First-principles data

With HSE06+D3(BJ), we obtain for C12H4Br4O2 in P21/c a computed band gap of 1.6 eV. With PET-OMat-S (machine-learned potential), we obtain for MgMnSe2 in P-4m2 ((001) plane strained biaxially by +2%) a ΔE vs. the undeformed cell of 2.122 meV per atom and a mean in-plane stress (negative in compression) of 0.633 GPa. With BEEF-vdW, we obtain for In2AlGaSe6 in P1 (+0.75% uniaxial strain along [001]) (remark: doubtful) a reciprocal of the direction-averaged inverse hole effective mass of 0.427 mₑ. With r2SCAN, we obtain for ZnGaNO in Pca21 (uniaxial [100] strain of +3%) a distance from gallium to the furthest atom in its first coordination sphere of 1.942 angstrom and an average lateral strain of -0.867 %. Calculations on Al7As3P4 in R3m with SevenNet-l3i5 (machine-learned potential) yield a modulus of rigidity (Hill average) of 36.58 GPa, an aggregate Young's modulus Y (VRH) of 94.76 GPa, a c11 of 134.6 GPa, a c12 of 53.58 GPa, a c13 of 42.81 GPa and a c33 of 146.1 GPa. With PBEsol, we obtain for RbAuF4 in P4/mmm (pressurized to 10 GPa) an average DOS within approximately ±0.2 eV of the Fermi level of 0.145 states/eV per atom. Calculations on PbGe2Si5 in Pmm2 with PBEsol yield an optical reflectivity at a wavelength of 589 nm of 47.62 %, an optical constant n at 589 nm of 5.054, an extinction coefficient at 589 nm of 1.396, an optical constant n at 193 nm of 0.712 and an extinction coefficient at 193 nm of 2.465. Calculations on Mo3Co3Ni2 in Pmm2 (constrained to the Mo3Co3Pt2 lattice) with r2SCAN yield an average DOS within approximately ±0.2 eV of the Fermi level of 0.919 states/eV per atom, a spin polarisation of the electronic states near the Fermi level of -22.33 % and a maximum site-projected spin moment of 2.090 μ_B. With G0W0+BSE, we obtain for Si4AsN3O2 in P1 (P1 ordering, 42% unlike pairs) a lowest direct exciton binding energy of 0.718 eV, an excitation energy of the lowest-lying bright excitonic state of 4.704 eV and an index of refraction at 589 nm (excitons included) of 2.144. With vdW-DF-cx, we obtain for Cr2TiNbN4 in Cm a magnetic moment of 0.0 μB/atom. Calculations on Mg4HgS4Te in Cm with MACE-MPA-0 (machine-learned potential) (remark: without LO-TO splitting) yield an ω_max(Γ) of 333 cm-1. With PBEsol, we obtain for Sc2Rh4PbAl in P4/mmm a formation enthalpy of -0.8 eV atom⁻¹. Calculations on ordered Fe5Al0.5Ga2.5 in Immm with PBEsol+DMFT yield a largest local d moment surviving at long times in the paramagnet of 1.841 μ_B and a largest unscreened (instantaneous) d-shell local moment of 2.352 μ_B. Calculations on Pt2CoAl4 in P4/mmm with HISS yield an average DOS within approximately ±0.2 eV of the Fermi level of 0.210 states/eV per atom, a spin polarisation of the electronic states near the Fermi level of 24.23 %, a modulus of rigidity (Hill average) of 74.94 GPa, an aggregate Young's modulus Y (VRH) of 194.6 GPa, a c11 of 288.5 GPa and a c12 of 68.48 GPa. Calculations on Ta4Os2NiPdSn4 in I-4 with r2SCAN0+SOC yield a computed lowest direct band-gap energy E_dir of 1.950 eV. With PBEsol, we obtain for GdO2 in P42/mnm a calculated density of 6.911 g cm⁻³, an average nearest-neighbour interatomic distance of 2.218 angstrom, a length of lattice vector a of 5.054 angstrom, a length of lattice vector c of 3.561 angstrom and a d_min(Gd–any atom) of 2.218 angstrom. Calculations on RbSnTe2 in I4/mcm with r2SCAN yield an average DOS within approximately ±0.2 eV of the Fermi level of 0.320 states/eV per atom. With EV93, we obtain for YbHOSe in P21/m (remark: doubtful) a reciprocal of the direction-averaged inverse hole effective mass of 0.833 mₑ. With HSE06, we obtain for Al8N4AsP3 in Cm (uniaxial [010] strain of +2.25%) a length of lattice vector a of 11.06 angstrom, a cell parameter along the b axis of 7.018 angstrom, a length of lattice vector c of 8.283 angstrom, a calculated density of 3.049 g cm⁻³, an average nearest-neighbour interatomic distance of 2.020 angstrom and a minimum first-shell coordination distance d_min of N of 1.902 angstrom. With r2SCAN, we obtain for Bi2Ta2O7 in Fd-3m a computed band gap of 0.0 eV. With vdW-DF3-opt1, we obtain for Pb3MgHg2Te6 in Cmmm (pressurized to 8 GPa) an average DOS within approximately ±0.4 eV of the Fermi level of 0.276 states/eV per atom. Calculations on Li3WO3H3 in R3 with HSE06 yield a computed band gap of 4.9 eV. With PBEsol, we obtain for CuNiCo2O4 in P2/m a V/N of 9 Å^3/atom. Calculations on Hf2ZrCrN4 in Pmmm with r2SCAN+rVV10 yield a magnetic moment of 0.4 μB/atom.